Computed values

r²SCAN+D3(BJ) predicts that delafossite CuYO2 (space group R-3m) (+2% [11-20] uniaxial strain) has a lowest optical phonon at the zone centre (negative if imaginary) of 125.5 cm⁻¹, a mean electronic relative permittivity of 4.639 and a long-wavelength refractive index (mean over directions) of 2.154.